Relaxed structures from a DFT study of these cases:
- an In dangling bond (backed by two P and one O) with added F near the interface of HfO2 on In-terminated InP(001)
- an In dangling bond (backed by two P and one O) near the interface of HfO2 on In-terminated InP(001)

They can include metastable forms and reference structures, such as a clean host or a free molecule. Learned potentials proposed many of the starting structures, and made any amorphous part.

A periodic cell (FH2Hf40In48O91P40, charge +1), relaxed in r2SCAN:
222
Lattice="11.8136 0 0 0 11.8136 0 -0.8021 0.7051 27.9106" pbc="T T T"
In 9.136 5.57 0.139
O 1.339 1.579 0.23
In 11.651 8.813 0.21
In 5.246 9.195 0.184
H 9.551 10.424 0.185
In 8.738 0.123 0.563
In 11.489 3.057 0.672
In 2.722 0.098 1.128
P 7.151 4.483 1.48
P 1.284 4.784 1.621
P 3.972 7.517 1.623
P 10.026 7.468 1.616
P 6.9 10.504 1.706
P 4.301 1.89 1.841
P 1.023 10.326 1.986
P 9.987 1.641 2.127
In 5.601 6.017 2.947
In 8.431 8.958 3.031
In 2.603 3.296 3.194
In 11.517 6.03 3.153
In 5.583 0.165 3.285
In 8.398 3.167 3.316
In 2.643 8.891 3.317
In 11.48 0.117 3.448
P 6.98 7.507 4.549
P 4.172 4.671 4.645
P 1.223 1.681 4.715
P 10.003 4.615 4.68
P 9.872 10.371 4.726
P 4.068 10.488 4.737
P 7.025 1.623 4.787
P 1.124 7.437 4.784
In 8.414 6.029 6.035
In -0.09 9.257 5.975
In 5.596 8.997 6.147
In 2.643 0.195 6.223
In 8.54 0.172 6.232
In 5.519 3.13 6.175
In 11.486 3.125 6.166
In 2.732 6.063 6.225
P 1.195 4.589 7.622
P 6.993 4.573 7.645
P 7.048 10.498 7.644
P 10.044 1.633 7.675
P 4.082 1.68 7.689
P 4.14 7.574 7.701
P 1.141 10.535 7.739
P 9.677 7.261 7.956
F 8.748 6.289 8.945
In 8.549 3.138 9.124
In 5.599 12.014 9.088
In 2.627 3.164 9.168
In -0.164 6.037 9.2
In 5.598 6.092 9.21
In 2.648 9.027 9.189
In 11.47 12.012 9.249
In 8.479 9.172 9.269
P 7.085 1.619 10.586
P 10.085 4.559 10.615
P 4.129 10.571 10.567
P 1.167 1.712 10.654
P 4.025 4.674 10.679
P 1.155 7.6 10.692
P 7.048 7.593 10.717
P 10.084 10.461 10.747
In 5.534 3.093 11.982
In 2.682 12.044 12.044
In 8.592 6.023 12.102
In 5.555 9.118 12.091
In 8.531 11.938 12.111
In -0.228 3.239 12.17
In 2.538 6.134 12.264
In -0.338 8.919 12.353
P 6.997 4.536 13.437
P 10.007 1.705 13.458
P 1.316 10.546 13.527
P 4.161 1.653 13.602
P 4.092 7.722 13.596
P 7.028 10.518 13.615
P 9.983 7.336 13.75
P 0.963 4.784 13.797
In 11.368 11.886 14.714
In 2.838 3.441 14.76
In 5.633 6.139 14.815
In 8.322 2.934 14.861
In 8.406 8.901 15.01
In 2.956 9.4 15.132
In 5.763 12.14 15.118
O 10.19 10.202 15.172
O 4 5.074 15.605
In 11.015 6.024 15.802
O 7.241 1.519 15.937
O 9.5 4.349 15.896
O 7.109 7.183 15.89
O 4.473 10.636 16.037
H 2.119 8.992 16.573
O -0.387 7.959 16.728
O 2.506 3.094 16.809
O -0.176 11.84 16.77
O 0.955 5.665 17.139
Hf 10.718 9.88 17.058
O 8.626 9.063 17.161
Hf 3.132 5.13 17.438
O 5.067 1.178 17.577
O 7.001 3.651 17.693
Hf 8.933 4.113 17.799
O 3.003 7.136 17.845
O 6.823 11.264 17.778
O 9.113 2.072 17.916
O 10.261 5.788 17.934
Hf 7.198 7.418 17.879
O -0.049 2.849 17.96
Hf 4.844 10.878 17.97
Hf 7.111 1.545 18.147
Hf 3.401 2.034 18.24
Hf 0.983 7.568 18.232
O 5.831 8.827 18.27
O 9.754 11.157 18.317
Hf 10.931 1.104 18.386
O 4.398 3.874 18.352
O 5.473 6.329 18.358
O 0.577 9.56 18.36
O 2.937 11.803 18.424
Hf 0.074 4.573 18.811
O 7.848 5.623 18.953
Hf 8.11 10.203 19.021
O 2.047 4.878 19.216
Hf 5.987 4.583 19.446
Hf 4.253 7.683 19.421
O 8.508 8.002 19.405
O 3.987 9.791 19.536
O 9.93 4.173 19.618
O 0.457 11.921 19.617
Hf 1.872 10.458 19.675
O 6.3 2.604 19.837
O -0.204 6.873 19.89
O 2.15 8.199 19.949
O 7.731 12.289 19.893
Hf 9.522 6.355 20.025
O 3.086 2.495 20.155
O 10.402 1.515 20.516
O 4.16 5.635 20.508
O 6.802 9.835 20.621
O 9.506 10.148 20.604
O 5.008 12.127 20.651
O 0.32 4.07 20.796
Hf 2.327 4.316 21.168
O 0.548 9.91 21.347
Hf 10.957 11.491 21.25
Hf 6.775 1.42 21.4
O 4.856 8.018 21.384
Hf 4.976 10.237 21.424
Hf 10.25 3.309 21.48
O 6.497 5.011 21.488
O 2.836 11.106 21.489
O 9.312 5.238 21.742
Hf 0.987 7.804 21.706
Hf 3.392 1.273 21.756
O 8.244 2.758 22.042
Hf 8.213 9.909 22.113
O 1.987 2.692 22.321
Hf 5.017 6.152 22.331
O 1.831 5.996 22.36
O 5.018 2.117 22.525
O 8.217 7.985 22.494
O 6.723 11.425 22.6
O 0.439 12.284 22.613
O 9.671 11.236 22.834
O -0.476 7.723 22.929
O 2.301 8.764 22.979
O 3.92 4.544 23.075
Hf 7.86 4.63 23.156
O -0.593 3.422 23.27
Hf 1.629 10.698 23.253
O 4.619 10.214 23.408
O 2.743 0.764 23.751
Hf 0.774 2.073 23.906
O 6.521 6.079 23.859
O 4.031 6.812 24.136
O 6.565 3.289 24.343
O 9.088 5.962 24.317
O 8.042 9.861 24.256
O -0.058 10.031 24.289
Hf 4.62 3.011 24.401
Hf 2.227 5.675 24.398
Hf 8.045 7.762 24.476
O 8.976 3.442 24.562
Hf 6.254 10.905 24.6
O 10.838 0.931 24.737
O 2.183 3.597 24.694
O 0.193 5.911 24.795
O 5.991 8.486 24.754
Hf 3.735 8.825 24.757
Hf 9.882 10.81 24.798
O 5.23 0.923 24.928
Hf -0.116 8.05 24.892
Hf 10.443 4.673 25.141
O 2.453 10.379 25.114
O 1.965 7.614 25.281
O 7.966 12.048 25.275
O 9.799 8.59 25.386
Hf 7.837 2.165 25.601
Hf 5.49 6.569 25.709
Hf 3.407 12.095 25.764
O 1.433 1.234 25.896
O -0.08 3.255 25.909
O 4.975 4.635 25.958
O 4.836 10.452 26.074
O 3.72 2.386 26.397
O 7.338 6.905 26.385
Hf -0.602 1.192 26.627
Hf 1.85 3.278 26.684
O 2.246 5.234 26.689
O 4.187 7.829 26.661
O 10.681 11.074 26.746
O 9.422 2.028 26.976
O 9.777 5.033 27.104
O 0.182 8.189 27.06
O 6.75 2.259 27.298
In 1.984 7.171 27.48
O 3.119 11.552 27.729
In 5.121 3.465 27.791

A periodic cell (FH2Hf40In48O91P40, charge -1), relaxed in r2SCAN:
222
Lattice="11.8136 0 0 0 11.8136 0 -0.8021 0.7051 27.9106" pbc="T T T"
O 1.334 1.62 0.221
In 9.15 5.595 0.175
In 11.694 8.821 0.249
H 9.588 10.492 0.221
In 5.285 9.273 0.257
In 8.761 0.177 0.617
In 11.549 3.127 0.761
In 2.732 0.134 1.151
P 7.163 4.502 1.487
P 10.046 7.493 1.634
P 4.006 7.559 1.623
P 1.329 4.851 1.667
P 6.935 10.562 1.75
P 4.311 1.922 1.847
P 1.046 10.361 1.992
P 10.017 1.711 2.151
In 5.639 6.064 2.976
In 8.468 9.009 3.091
In 2.645 3.342 3.241
In 11.534 6.073 3.228
In 5.585 0.192 3.337
In 8.439 3.246 3.37
In 2.676 8.937 3.355
In 11.494 0.141 3.478
P 7.043 7.505 4.551
P 1.25 1.712 4.719
P 4.207 4.718 4.688
P 9.935 10.411 4.727
P 7.05 1.669 4.79
P 9.987 4.703 4.765
P 1.137 7.527 4.772
P 4.127 10.487 4.783
In 2.649 0.183 6.226
In 8.558 0.173 6.212
In 11.481 3.148 6.164
In 5.554 3.154 6.212
In 2.652 6.085 6.214
In 11.493 9.032 6.226
In 8.439 6.176 6.286
In 5.68 8.924 6.253
F 7.049 7.551 7.628
P 10.069 1.619 7.675
P 4.081 1.699 7.691
P 7.058 4.532 7.711
P 1.157 4.6 7.651
P 10.081 7.55 7.694
P 4.031 7.584 7.708
P 1.13 10.549 7.69
P 7.078 10.555 7.669
In 8.559 3.069 9.138
In 5.657 6.174 9.106
In 8.476 8.941 9.101
In 5.6 12.025 9.086
In 2.62 3.185 9.169
In 11.531 6.085 9.153
In 2.569 9.05 9.177
In 11.476 11.957 9.24
P 7.077 1.6 10.623
P 1.151 1.709 10.646
P 10.029 4.588 10.584
P 4.052 4.702 10.646
P 4.125 10.554 10.556
P 7.087 7.542 10.736
P 1.121 7.571 10.69
P 10.035 10.379 10.677
In 5.519 3.11 11.96
In 2.678 12.039 12.025
In -0.261 3.253 12.127
In 8.579 6.002 12.128
In 5.572 9.09 12.052
In 8.547 11.874 12.065
In 2.536 6.114 12.221
In 11.455 8.922 12.301
P 10.002 1.675 13.427
P 6.99 4.507 13.46
P 1.313 10.532 13.517
P 4.158 1.651 13.596
P 4.09 7.711 13.573
P 7.032 10.489 13.604
P 0.951 4.773 13.784
P 9.992 7.327 13.755
In 2.824 3.43 14.75
In 11.37 11.872 14.7
In 8.325 2.888 14.847
In 5.623 6.132 14.794
In 8.406 8.88 15.001
In 2.959 9.389 15.108
In 5.767 12.12 15.079
O 10.181 10.198 15.182
O 3.994 5.064 15.606
In 11.031 6.001 15.777
O 7.235 1.487 15.948
O 9.508 4.306 15.888
O 7.098 7.165 15.895
O 4.475 10.629 16.038
H 2.142 8.966 16.564
O -0.382 7.944 16.733
O 2.515 3.079 16.812
O -0.18 11.825 16.768
O 0.966 5.65 17.14
Hf 10.717 9.862 17.055
O 8.627 9.044 17.166
Hf 3.141 5.112 17.437
O 5.071 1.16 17.61
O 7.006 3.624 17.702
Hf 8.939 4.089 17.785
O 6.828 11.24 17.797
O 9.12 2.047 17.92
O 10.269 5.763 17.918
O 3.01 7.118 17.852
Hf 7.2 7.401 17.875
O -0.033 2.823 17.966
Hf 4.846 10.863 17.967
Hf 7.115 1.52 18.153
Hf 3.401 2.019 18.247
Hf 0.99 7.556 18.227
O 5.831 8.807 18.274
O 9.76 11.133 18.328
Hf 10.938 1.079 18.386
O 4.406 3.856 18.356
O 5.478 6.311 18.366
O 0.587 9.549 18.36
O 2.937 11.787 18.429
Hf 0.082 4.555 18.804
O 7.856 5.605 18.939
Hf 8.117 10.179 19.032
O 2.055 4.851 19.217
Hf 5.997 4.563 19.447
Hf 4.258 7.667 19.425
O 8.513 7.981 19.408
O 3.993 9.777 19.542
O 9.937 4.153 19.605
O 0.464 11.904 19.624
Hf 1.878 10.44 19.681
O 6.307 2.585 19.848
O -0.2 6.854 19.88
O 7.736 12.271 19.906
Hf 9.531 6.331 20.011
O 2.154 8.183 19.953
O 3.093 2.476 20.163
O 10.406 1.493 20.518
O 4.162 5.62 20.512
O 6.808 9.816 20.632
O 9.51 10.129 20.616
O 5.013 12.108 20.669
O 0.322 4.06 20.792
Hf 2.328 4.3 21.173
O 0.553 9.893 21.349
Hf 10.965 11.474 21.261
Hf 6.776 1.402 21.411
O 4.862 8.001 21.387
Hf 4.982 10.219 21.438
Hf 10.253 3.289 21.474
O 6.506 4.994 21.483
O 2.842 11.087 21.5
O 9.315 5.223 21.73
Hf 0.998 7.789 21.719
Hf 3.393 1.257 21.769
O 8.251 2.74 22.048
Hf 8.219 9.897 22.128
O 1.986 2.675 22.323
Hf 5.025 6.131 22.334
O 1.834 5.977 22.367
O 5.02 2.097 22.534
O 8.22 7.975 22.504
O 6.726 11.406 22.613
O 0.445 12.263 22.622
O 9.679 11.221 22.845
O -0.463 7.711 22.939
O 2.306 8.75 22.984
O 3.931 4.526 23.073
O -0.595 3.382 23.245
Hf 7.876 4.615 23.162
Hf 1.638 10.682 23.268
O 4.629 10.186 23.423
O 2.746 0.748 23.759
Hf 0.77 2.063 23.92
O 6.534 6.062 23.853
O 4.041 6.797 24.129
O 6.574 3.273 24.335
O 9.104 5.947 24.311
O 8.052 9.845 24.269
O -0.049 10.014 24.299
Hf 4.625 2.999 24.415
Hf 2.234 5.663 24.414
Hf 8.058 7.745 24.488
O 8.983 3.44 24.58
Hf 6.258 10.882 24.62
O 2.2 3.583 24.69
O 10.85 0.909 24.75
O 0.192 5.894 24.806
O 6.007 8.469 24.771
Hf 3.743 8.8 24.791
Hf 9.893 10.798 24.816
O 5.237 0.901 24.937
Hf -0.105 8.035 24.911
O 2.463 10.363 25.127
Hf 10.437 4.669 25.193
O 1.973 7.598 25.285
O 7.969 12.03 25.275
O 9.807 8.569 25.39
Hf 7.838 2.147 25.608
Hf 5.506 6.544 25.714
Hf 3.412 12.083 25.782
O 1.442 1.215 25.916
O -0.06 3.225 25.857
O 4.976 4.613 25.949
O 4.841 10.428 26.101
O 3.73 2.377 26.392
O 7.362 6.867 26.381
Hf -0.606 1.195 26.648
O 4.191 7.767 26.645
Hf 1.863 3.263 26.684
O 2.24 5.224 26.683
O 10.685 11.066 26.754
O 9.42 2.023 26.957
O 9.814 5.048 27.134
O 0.207 8.2 27.061
O 6.75 2.262 27.293
In 2.002 7.163 27.517
O 3.138 11.59 27.747
In 5.135 3.473 27.817

A periodic cell (FH2Hf40In48O91P40, net moment 1 μB), relaxed in r2SCAN:
222
Lattice="11.8136 0 0 0 11.8136 0 -0.8021 0.7051 27.9106" pbc="T T T"
In 9.143 5.594 0.15
O 1.328 1.611 0.218
In 11.659 8.827 0.224
In 5.26 9.241 0.21
H 9.618 10.475 0.274
In 8.768 0.174 0.589
In 11.523 3.116 0.708
In 2.723 0.126 1.124
P 7.154 4.507 1.479
P 1.315 4.838 1.623
P 10.034 7.486 1.631
P 3.993 7.553 1.623
P 6.923 10.545 1.701
P 4.301 1.917 1.831
P 1.033 10.358 1.972
P 10.014 1.708 2.137
In 5.632 6.062 2.966
In 8.461 9.023 3.066
In 2.619 3.334 3.201
In 11.559 6.08 3.188
In 5.596 0.192 3.284
In 8.412 3.221 3.336
In 2.64 8.923 3.329
In 11.493 0.14 3.455
P 4.177 4.715 4.643
P 7.032 7.53 4.566
P 1.239 1.714 4.704
P 10.019 4.664 4.693
P 9.927 10.416 4.704
P 4.086 10.515 4.73
P 7.039 1.647 4.779
P 1.13 7.519 4.786
In 8.519 6.132 6.13
In 5.585 8.983 6.147
In 2.634 0.203 6.224
In 8.558 0.161 6.213
In 11.466 3.123 6.17
In 5.54 3.174 6.156
In 2.696 6.103 6.214
In 11.457 9.029 6.214
P 1.153 4.619 7.608
P 7.046 4.64 7.561
P 7.076 10.457 7.622
P 4.101 1.707 7.672
P 10.007 1.654 7.686
P 4.149 7.552 7.712
P 9.985 7.555 7.669
P 1.124 10.535 7.669
In 2.583 3.176 9.142
In 11.513 6.095 9.123
In 2.609 9.032 9.142
In 5.597 11.965 9.053
In 8.444 3.199 9.18
In 8.55 9.038 9.178
In 11.469 11.99 9.204
In 5.653 6.008 9.262
F 7.016 4.563 10.544
P 4.098 10.56 10.537
P 7.075 1.523 10.567
P 1.145 1.699 10.629
P 10.082 4.592 10.563
P 1.109 7.592 10.637
P 3.942 4.676 10.67
P 7.076 7.615 10.66
P 10.083 10.416 10.692
In 5.621 3.179 11.892
In 5.567 9.121 12.036
In 2.685 12.06 12.036
In -0.25 3.256 12.124
In 8.486 5.94 12.05
In 8.53 11.874 12.074
In 2.48 6.141 12.232
In 11.456 8.898 12.326
P 9.994 1.683 13.409
P 4.189 1.684 13.546
P 6.98 4.509 13.548
P 4.088 7.719 13.539
P 1.308 10.537 13.496
P 7.022 10.492 13.605
P 9.952 7.292 13.7
P 0.941 4.77 13.785
In 2.84 3.429 14.739
In 11.358 11.873 14.687
In 5.6 6.149 14.819
In 8.337 2.881 14.877
In 8.404 8.87 14.998
In 2.958 9.394 15.092
In 5.739 12.142 15.079
O 10.174 10.192 15.16
O 3.956 5.09 15.595
In 10.998 6.017 15.782
O 7.237 1.472 15.946
O 9.521 4.31 15.902
O 7.085 7.194 15.892
O 4.465 10.633 16.023
H 2.124 8.956 16.53
O -0.404 7.951 16.723
O 2.498 3.083 16.794
O -0.199 11.838 16.751
Hf 10.704 9.873 17.044
O 0.936 5.657 17.134
O 8.619 9.055 17.158
Hf 3.107 5.12 17.429
O 5.056 1.17 17.584
O 6.989 3.635 17.69
Hf 8.918 4.104 17.793
O 2.986 7.126 17.842
O 6.809 11.249 17.795
O 9.105 2.062 17.912
O 10.241 5.784 17.931
Hf 7.181 7.413 17.876
O -0.041 2.834 17.968
Hf 4.83 10.869 17.957
Hf 7.1 1.529 18.147
Hf 3.386 2.027 18.232
Hf 0.967 7.562 18.225
O 4.382 3.869 18.342
O 5.81 8.816 18.264
O 0.577 9.557 18.339
O 9.747 11.146 18.314
Hf 10.923 1.093 18.377
O 5.46 6.321 18.355
O 2.923 11.796 18.417
Hf 0.058 4.566 18.805
O 7.832 5.615 18.945
Hf 8.105 10.191 19.022
O 2.03 4.871 19.213
Hf 5.972 4.573 19.439
Hf 4.238 7.675 19.414
O 8.492 7.995 19.403
O 3.974 9.786 19.531
O 9.917 4.161 19.608
O 0.446 11.911 19.61
Hf 1.862 10.449 19.67
O 6.287 2.595 19.837
O -0.22 6.871 19.883
O 2.135 8.194 19.943
O 7.726 12.284 19.897
Hf 9.508 6.347 20.014
O 3.074 2.488 20.149
O 10.394 1.508 20.51
O 4.146 5.627 20.503
O 6.794 9.829 20.621
O 9.499 10.139 20.604
O 4.998 12.119 20.655
O 0.304 4.071 20.792
Hf 2.312 4.312 21.165
Hf 10.949 11.487 21.249
O 0.537 9.905 21.34
Hf 6.763 1.413 21.4
O 4.846 8.01 21.375
Hf 4.966 10.23 21.422
Hf 10.237 3.3 21.473
O 6.486 5.002 21.48
O 2.825 11.1 21.486
O 9.298 5.231 21.73
Hf 0.977 7.8 21.707
Hf 3.379 1.268 21.753
O 8.234 2.75 22.041
Hf 8.206 9.907 22.113
O 1.972 2.687 22.313
Hf 5.008 6.145 22.325
O 1.82 5.991 22.357
O 5.004 2.111 22.522
O 8.211 7.983 22.49
O 6.714 11.419 22.602
O 0.432 12.277 22.61
O 9.663 11.236 22.832
O -0.482 7.721 22.931
O 2.29 8.761 22.975
O 3.912 4.54 23.069
Hf 7.854 4.624 23.153
O -0.609 3.407 23.256
Hf 1.623 10.693 23.253
O 4.612 10.201 23.406
O 2.735 0.762 23.747
O 6.516 6.076 23.848
Hf 0.76 2.072 23.907
O 4.026 6.811 24.125
O 6.553 3.285 24.329
O 9.084 5.956 24.305
O 8.041 9.854 24.253
O -0.065 10.026 24.286
Hf 4.608 3.009 24.398
Hf 2.221 5.675 24.4
Hf 8.044 7.756 24.474
O 8.962 3.443 24.571
Hf 6.248 10.891 24.602
O 10.834 0.925 24.737
O 2.177 3.595 24.682
O 0.183 5.907 24.795
O 5.993 8.485 24.756
Hf 3.726 8.818 24.768
Hf 9.879 10.808 24.799
O 5.229 0.916 24.927
Hf -0.119 8.047 24.899
O 2.446 10.377 25.113
Hf 10.43 4.672 25.154
O 1.96 7.611 25.278
O 7.955 12.033 25.279
O 9.793 8.581 25.385
Hf 7.816 2.154 25.595
Hf 5.49 6.564 25.704
Hf 3.402 12.094 25.763
O 1.428 1.229 25.9
O -0.082 3.242 25.875
O 4.966 4.632 25.946
O 4.826 10.441 26.076
O 3.715 2.388 26.382
O 7.342 6.891 26.377
Hf -0.615 1.199 26.632
O 4.18 7.803 26.646
Hf 1.848 3.276 26.674
O 2.236 5.234 26.675
O 10.674 11.074 26.738
O 9.402 2.017 26.956
O 9.791 5.049 27.108
O 0.19 8.206 27.058
O 6.743 2.272 27.292
In 1.989 7.174 27.495
O 3.128 11.581 27.729
In 5.12 3.481 27.794

A periodic cell (FH2Hf40In48O91P40, net moment 1 μB), relaxed in r2SCAN:
222
Lattice="11.8136 0 0 0 11.8136 0 -0.8021 0.7051 27.9106" pbc="T T T"
In 9.147 5.594 0.146
O 1.323 1.615 0.224
In 11.666 8.831 0.229
In 5.259 9.26 0.224
H 9.657 10.5 0.343
In 8.783 0.2 0.599
In 11.515 3.117 0.702
In 2.721 0.134 1.133
P 7.149 4.521 1.477
P 1.29 4.855 1.613
P 10.027 7.492 1.614
P 3.985 7.567 1.618
P 6.92 10.583 1.691
P 4.303 1.933 1.814
P 1.028 10.367 1.975
P 10.011 1.732 2.157
In 5.627 6.081 2.945
In 8.468 9.052 3.02
In 2.611 3.347 3.162
In 11.538 6.093 3.184
In 5.593 0.221 3.283
In 8.4 3.242 3.341
In 2.634 8.932 3.329
In 11.49 0.152 3.46
P 7.007 7.593 4.524
P 4.144 4.748 4.614
P 1.264 1.724 4.677
P 9.992 4.692 4.708
P 9.925 10.405 4.685
P 4.078 10.539 4.72
P 7.032 1.674 4.801
P 1.112 7.532 4.779
In 11.494 3.145 6.12
In 5.436 3.151 6.099
In 8.528 6.256 6.061
In 5.59 9.037 6.13
In 2.622 0.205 6.22
In 2.651 6.1 6.197
In 11.454 9.04 6.216
In 8.543 11.944 6.185
P 6.813 4.874 7.437
P 10.144 1.533 7.565
P 1.156 4.604 7.626
P 4.096 1.692 7.685
P 4.109 7.596 7.663
P 9.992 7.556 7.684
P 1.148 10.51 7.678
P 7.087 10.454 7.654
F 7.875 3.88 8.239
In 11.511 6.077 9.124
In 5.606 11.969 9.063
In 2.597 3.16 9.152
In 2.602 9.032 9.162
In 8.557 9.012 9.2
In 11.515 11.938 9.236
In 5.492 6.163 9.255
In 9.159 2.466 9.713
P 10.087 4.624 10.646
P 1.123 7.561 10.65
P 4.125 10.537 10.552
P 7.008 1.527 10.671
P 1.16 1.707 10.662
P 3.997 4.657 10.686
P 7.089 7.536 10.682
P 10.072 10.395 10.727
In 5.494 3.073 11.998
In 5.578 9.083 12.048
In 2.689 12.032 12.03
In 8.564 5.997 12.141
In 8.525 11.847 12.129
In -0.204 3.281 12.187
In 2.511 6.137 12.245
In -0.344 8.879 12.317
P 10.014 1.679 13.424
P 6.979 4.494 13.456
P 1.311 10.52 13.505
P 4.14 1.628 13.634
P 4.105 7.702 13.566
P 7.014 10.456 13.639
P 0.98 4.795 13.834
P 9.984 7.312 13.762
In 11.373 11.867 14.701
In 2.833 3.426 14.781
In 5.626 6.119 14.813
In 8.336 2.885 14.853
In 8.41 8.865 15.02
In 2.958 9.381 15.102
In 5.761 12.111 15.116
O 10.181 10.195 15.179
O 4.001 5.062 15.624
In 11.012 6.006 15.803
O 7.242 1.486 15.943
O 9.498 4.314 15.893
O 7.103 7.152 15.902
O 4.458 10.613 16.048
H 2.105 8.919 16.521
O -0.403 7.946 16.743
O 2.499 3.087 16.833
O -0.181 11.832 16.766
O 0.955 5.659 17.15
Hf 10.715 9.871 17.058
O 8.62 9.046 17.172
Hf 3.135 5.121 17.453
O 5.064 1.161 17.588
O 6.997 3.629 17.7
Hf 8.928 4.093 17.793
O 6.818 11.243 17.788
O 9.109 2.052 17.921
O 10.254 5.768 17.928
O 3.001 7.128 17.855
Hf 7.188 7.401 17.884
O -0.057 2.839 17.961
Hf 4.837 10.862 17.975
Hf 7.107 1.524 18.151
Hf 0.981 7.561 18.232
Hf 3.4 2.021 18.251
O 5.819 8.809 18.276
O 0.591 9.557 18.348
O 9.751 11.142 18.322
Hf 10.93 1.089 18.383
O 4.398 3.859 18.363
O 5.464 6.312 18.365
O 2.933 11.792 18.433
Hf 0.07 4.563 18.812
O 7.843 5.607 18.948
Hf 8.108 10.184 19.026
O 2.042 4.865 19.225
Hf 5.988 4.567 19.45
Hf 4.247 7.671 19.429
O 8.497 7.985 19.413
O 3.981 9.78 19.545
O 9.924 4.159 19.614
O 0.453 11.911 19.621
Hf 1.868 10.447 19.682
O 6.295 2.587 19.843
O -0.213 6.863 19.886
O 7.726 12.274 19.9
Hf 9.517 6.339 20.021
O 2.142 8.19 19.955
O 3.08 2.485 20.163
O 10.396 1.503 20.516
O 4.151 5.632 20.512
O 6.797 9.824 20.625
O 9.504 10.132 20.608
O 5.001 12.115 20.659
O 0.311 4.062 20.798
Hf 2.318 4.308 21.177
O 0.541 9.902 21.348
Hf 10.952 11.483 21.255
Hf 6.767 1.405 21.405
O 4.853 8.011 21.391
Hf 4.971 10.227 21.435
Hf 10.241 3.296 21.477
O 6.49 4.997 21.487
O 2.83 11.095 21.498
O 9.302 5.226 21.736
Hf 0.979 7.796 21.714
Hf 3.382 1.263 21.763
O 8.238 2.744 22.045
Hf 8.209 9.9 22.116
O 1.975 2.681 22.323
Hf 5.012 6.143 22.333
O 1.819 5.987 22.365
O 5.009 2.104 22.529
O 8.211 7.977 22.494
O 6.712 11.41 22.608
O 0.433 12.274 22.618
O 9.661 11.236 22.835
O -0.484 7.718 22.934
O 2.289 8.757 22.985
O 3.913 4.535 23.07
Hf 7.855 4.619 23.158
O -0.607 3.407 23.261
Hf 1.624 10.69 23.262
O 4.609 10.201 23.418
O 2.737 0.76 23.756
Hf 0.76 2.069 23.914
O 6.519 6.073 23.852
O 4.027 6.807 24.128
O 6.555 3.281 24.334
O 9.085 5.95 24.306
O 8.042 9.85 24.255
O -0.066 10.024 24.29
Hf 4.608 3.005 24.402
Hf 2.221 5.673 24.407
Hf 8.046 7.751 24.477
O 8.964 3.436 24.573
Hf 6.248 10.884 24.611
O 10.831 0.924 24.742
O 2.176 3.594 24.688
O 0.184 5.906 24.8
O 5.992 8.484 24.762
Hf 3.725 8.814 24.778
Hf 9.877 10.805 24.802
O 5.235 0.911 24.934
Hf -0.12 8.045 24.903
O 2.445 10.373 25.122
Hf 10.433 4.667 25.151
O 1.96 7.607 25.284
O 7.956 12.025 25.292
O 9.792 8.576 25.386
Hf 7.816 2.15 25.596
Hf 5.49 6.562 25.708
Hf 3.404 12.092 25.768
O 1.427 1.225 25.907
O -0.081 3.238 25.879
O 4.962 4.63 25.944
O 4.825 10.438 26.087
O 3.716 2.385 26.377
O 7.342 6.887 26.377
Hf -0.614 1.195 26.636
O 4.178 7.794 26.649
Hf 1.849 3.273 26.679
O 2.234 5.231 26.685
O 10.668 11.072 26.739
O 9.404 2.016 26.966
O 9.786 5.044 27.101
O 0.191 8.211 27.058
O 6.75 2.288 27.292
In 1.986 7.173 27.498
O 3.123 11.59 27.734
In 5.121 3.485 27.792
